With PBE+U, we obtain for Na<sub>4</sub>Ti<sub>3</sub>NiO<sub>8</sub> [R-3m] an E<sub>f</sub> of -2.6 eV per atom.

With PBE+D3(BJ), we obtain for ReMoS<sub>2</sub>Se<sub>2</sub> [P3m1] an E<sub>f</sub> of -0.6 eV per atom.

Calculations on Y4S5O [Cm] with MACE-MPA-0+D3(BJ) (machine-learned potential) yield an E<sub>f</sub> of -2.4 eV per atom.

Calculations on Ga3Al2InN6 [P31m] with PBEsol yield an E<sub>f</sub> of -0.8 eV per atom.

With rSCAN, we obtain for AgY<sub>2</sub>Ge<sub>2</sub> [P4/mbm] (remark: doubtful: it includes the strain energy of another functional's geometry) an E<sub>f</sub> of -0.8 eV per atom.

With PBEsol, we obtain for B<sub>8</sub>N<sub>7</sub>Sb [Fmm2] (remark: doubtful: it includes the strain energy of another functional's geometry) an E<sub>f</sub> of -0.4 eV per atom.

Calculations on BaSrZrTiO6 [Pmm2] with LDA yield an E<sub>f</sub> of -3.6 eV per atom.

Calculations on LaAuCdCu [F-43m] with SevenNet-l3i5 (machine-learned potential) yield an E<sub>f</sub> of -0.4 eV per atom.

With r²SCAN, we obtain for KInP2O7 [C2] (remark: doubtful: it includes the strain energy of another functional's geometry) an E<sub>f</sub> of -2.2 eV per atom.

Calculations on ordered In<sub>0.75</sub>Ga<sub>0.25</sub>Se [Cmmm] with PBEsol yield an E<sub>f</sub> of -0.4 eV per atom.

Calculations on Ga2PBr [R3m] with rev-vdW-DF2 yield an E<sub>f</sub> of -0.3 eV per atom.

Calculations on VMoC2 [R-3m] with RPBE (remark: doubtful: it includes the strain energy of another functional's geometry) yield an E<sub>f</sub> of -0.2 eV per atom.